Computed values

PBEsol predicts that ZrMgNa2S4 (space group P2/m) (lattice fixed to that of Na2MgZrSe4) (remark: without LO-TO splitting) has a highest zone-center phonon of 297 cm-1.